Simulation summary

Zr2WMoS8 (Pm), neutral S vacancy (site 6 of 8), 24-atom cell, from the pure elements
functional: SOGGA11
remark: doubtful: it includes the strain energy of another functional's geometry
formation energy: 1.31 eV

Cd5Hg3Se6Te2 (P1, triclinic), neutral Cd monovacancy (site 4 of 5), 32-atom cell, μ_i = μ_i(pure element)
functional: vdW-DF-C09
remark: doubtful: it includes the strain energy of another functional's geometry
formation energy: 2.64 eV

AgMg6Rh (I4/mmm, tetragonal), neutral Rh antisite on the Mg site (13-fold site), 72-atom cell, μ_i = μ_i(pure element)
functional: GGA-PBEsol
remark: doubtful
formation energy: 0.19 eV

ordered In0.4Ga0.6As (Cm, monoclinic), neutral Ga self-interstitial, 30-atom cell, μ_i = μ_i(pure element)
functional: r²SCAN
formation energy: 2.92 eV

ordered Hf0.75Ti0.25O2 (P-43m, cubic), neutral Hf self-interstitial, 24-atom cell, μ_i = μ_i(pure element)
functional: SevenNet-0 (machine-learned potential)
formation energy: 3.69 eV

C3V4 (Cmmm, orthorhombic), neutral H in an interstitial position, C-rich environment, 28 atoms per supercell
functional: r²SCAN
formation energy: -0.50 eV

BiCsGaH (P3m1, trigonal), neutral Cs monovacancy, 36-atom cell, μ_i = μ_i(pure element)
functional: HSE
remark: doubtful: it includes the strain energy of another functional's geometry
formation energy: 2.19 eV

AlNb8 (Fmmm, orthorhombic), neutral Nb monovacancy (next to 1 Al and 13 Nb), Al-rich environment, 36 atoms per supercell
functional: GGA-PBEsol
formation energy: 2.90 eV

Al6As3GaP4 (R3m, rhombohedral), neutral As monovacancy (site 2 of 3), 42-atom cell, μ_i = μ_i(pure element)
functional: r2SCAN+D4
formation energy: 4.48 eV

Ba2AgIn7 (P-4m2), neutral In vacancy (site 4 of 5), 30-atom cell, from the pure elements
functional: HSE
remark: doubtful: it includes the strain energy of another functional's geometry
formation energy: 0.90 eV

Sb4Ta5 (I4/m, tetragonal), neutral Ta monovacancy (13-fold site), Sb-rich environment, 27 atoms per supercell
functional: r2SCAN-L
remark: doubtful: it includes the strain energy of another functional's geometry
formation energy: 1.25 eV

OSiY (R-3m, rhombohedral), neutral Si monovacancy, 24-atom cell, μ_i = μ_i(pure element)
functional: MS2
remark: doubtful: it includes the strain energy of another functional's geometry
formation energy: 2.31 eV